DFT results

We ran r²SCAN shifted to the HSE06 gap on potassium sodium copper fluoride (KNa2CuF6) (space group No. 14) and found that its index of refraction at 589 nm along a principal axis tilted 3° from a is 1.52, its refractive index for 589 nm light polarised parallel to the b-axis is 1.52 and its refractive index at 589 nm nearly normal to the ab plane is 1.53.
We ran r2SCAN on Gd(TeO3)Br (space group No. 62) and found that its absolute local spin moment on Gd including SOC is 6.81 Bohr magnetons.
When TlCu3Te3 (space group R-3) is calculated with r²SCAN+rVV10, the real part ε_1 of the complex permittivity for 633 nm light is 2.7 and the absorptive part ε_2 of the complex permittivity for 633 nm light is 3.1.
When intermetallic Y3ScIn12 (space group No. 123) is calculated with r2SCAN, the Im ε_inter at ħω = 0.5 eV is 48, the Im ε_inter at ħω = 0.75 eV is 20, the Im ε_inter at ħω = 1 eV is 37, the Im ε_inter at ħω = 1.25 eV is 43, the Im ε_inter at ħω = 1.5 eV is 39 and the Im ε_inter at ħω = 2 eV is 28.
When C8H18Br4Si2 (space group No. 2) is calculated with r²SCAN+rVV10 shifted to the HSE06 gap, the index of refraction at 589 nm for light polarized 44° from the c-axis is 1.72, the refractive index at 589 nm for light polarized at 37° to b is 1.75 and the refractive index at 589 nm nearly parallel to a* is 1.80.
When ordered Mg0.2Hg0.8S (space group No. 156) is calculated with r²SCAN+rVV10, the stiffness coefficient c11 is 80.9 GPa, the stiffness coefficient c12 is 54.0 GPa, the stiffness coefficient c13 is 46.9 GPa, the stiffness coefficient c33 is 93.4 GPa, the stiffness coefficient c44 is 12.0 GPa and the stiffness coefficient c14 is 0.0 GPa.
We ran r2SCAN on Ti6CuC4 (space group Cmcm) and found that its average interband dielectric loss factor ε″ over the 800–2500 nm band is 33.
We ran HSE06 on cadmium scandium plutonium oxide (CdScPuO6) (space group No. 163) and found that its calculated direct gap E_g^dir is 2.86 eV.